DFT results

r2SCAN+rVV10 gives P substituting for O (site 4 of 5) in LiHFeAsO5 (P-1) (1 in 20) (remark: not the ground state) a net spin magnetic moment per cell of 19 Bohr magnetons and a largest on-site spin moment of 4.119 Bohr magnetons.
r2SCAN gives the (1 0 0) facet of CoTiGeSi (Pmn2₁, orthorhombic) (3.8 Å film) a WF of 4.66 eV.
SOGGA gives the (100) surface of Zr2Ni2Sn (P42/mnm) (3.5 Å film) a WF of 3.71 eV.
r2SCAN gives a Fe substitutional on Co (next to 8 Co and 4 Rh) in Co₅Rh₄ (I4/mmm, tetragonal) (1 in 15) a substitutional energy of -0.14 eV.
PBEsol predicts that Cd3SnPb2As3Sb3 (Cm) has a bulk modulus B0 of 43 GPa.
r2SCAN gives the (1 0 0) facet of HgCuAgSiS₄ (I4̄, tetragonal) (11.0 Å film) a surface formation energy of 0.65 J/m^2.
SOGGA11 predicts that a neutral Cu-site vacancy in Sn₂CuNi₈Sb (Cm, monoclinic) (48-atom cell, from the pure elements) (remark: doubtful: it includes the strain energy of another functional's geometry) has a formation energy E_f of -0.30 eV.
PBEsol gives Ni₂PdPtSi₂ (P4mm, tetragonal) an average DOS within approximately ±0.4 eV of the Fermi level of 0.202 states/eV per atom.